Calculated properties

La6Si2BiTe3 (C2/m) by r2SCAN+rVV10 → partial DOS of Te 5p states at EF per eV and Te atom 0.044
Sc₂NbGe₂ (scandium niobium germanide) (No. 127) by r2SCAN meta-GGA → partial DOS of Sc 3d states at EF per eV and Sc atom 0.37, partial DOS of Nb 4d states at EF per eV and Nb atom 0.59, partial DOS of Ge 4s states at EF per eV and Ge atom 0.003, partial DOS of Ge 4p states at EF per eV and Ge atom 0.11
Ti12PdZn3 (P4/mmm) by r2SCAN meta-GGA → partial DOS of Ti 3d states at EF per eV and Ti atom 1.04, partial DOS of Pd 4d states at EF per eV and Pd atom 0.26, partial DOS of Zn 3d states at EF per eV and Zn atom 0.022
Rh17Ge22 (I-42d) by r2SCAN meta-GGA → partial DOS of Rh 4d states at EF per eV and Rh atom 0.51, partial DOS of Ge 4s states at EF per eV and Ge atom 0.093, partial DOS of Ge 4p states at EF per eV and Ge atom 0.18
intermetallic PdAgAu₆ (No. 38) by r2SCAN meta-GGA → partial DOS of Pd 4d states at EF per eV and Pd atom 0.32, partial DOS of Ag 4d states at EF per eV and Ag atom 0.033, partial DOS of Au 5d states at EF per eV and Au atom 0.10
HfTi₂Si₂ (hafnium titanium silicide) (No. 127) by r2SCAN meta-GGA → partial DOS of Hf 5d states at EF per eV and Hf atom 0.86, partial DOS of Ti 3d states at EF per eV and Ti atom 1.08, partial DOS of Si 3p states at EF per eV and Si atom 0.13
intermetallic Ti₃Rh₂Pt (No. 65) by r2SCAN meta-GGA → partial DOS of Ti 3d states at EF per eV and Ti atom 1.18, partial DOS of Rh 4d states at EF per eV and Rh atom 0.33, partial DOS of Pt 5d states at EF per eV and Pt atom 0.23
intermetallic CuAgAu₂ (No. 25) by r2SCAN meta-GGA → partial DOS of Cu 3d states at EF per eV and Cu atom 0.10, partial DOS of Ag 4d states at EF per eV and Ag atom 0.046, partial DOS of Au 5d states at EF per eV and Au atom 0.063
Ba₂CaSn₂Sb₄ (barium calcium tin antimonide) (No. 12) by r2SCAN+rVV10 → partial DOS of Ba 5d states at EF per eV and Ba atom 0.31, partial DOS of Ca 3d states at EF per eV and Ca atom 0.15, partial DOS of Sn 5s states at EF per eV and Sn atom 0.16, partial DOS of Sn 5p states at EF per eV and Sn atom 0.19, partial DOS of Sb 5s states at EF per eV and Sb atom 0.025, partial DOS of Sb 5p states at EF per eV and Sb atom 0.24
Cu₂HgSnTeS₃ (No. 8) by r2SCAN meta-GGA → partial DOS of Cu 3d states at EF per eV and Cu atom 0.008, partial DOS of Hg 5d states at EF per eV and Hg atom 0.00, partial DOS of Sn 5s states at EF per eV and Sn atom 0.00, partial DOS of Sn 5p states at EF per eV and Sn atom 0.00, partial DOS of Te 5s states at EF per eV and Te atom 0.00, partial DOS of Te 5p states at EF per eV and Te atom 0.010
intermetallic SrYAg₂ (No. 123) by r2SCAN meta-GGA → partial DOS of Sr 4d states at EF per eV and Sr atom 1.03, partial DOS of Y 4d states at EF per eV and Y atom 1.18, partial DOS of Ag 4d states at EF per eV and Ag atom 0.063
intermetallic Ta₄Rh₅Ga (No. 47) by r2SCAN meta-GGA → partial DOS of Ta 5d states at EF per eV and Ta atom 0.95, partial DOS of Rh 4d states at EF per eV and Rh atom 0.41, partial DOS of Ga 4s states at EF per eV and Ga atom 0.020, partial DOS of Ga 4p states at EF per eV and Ga atom 0.27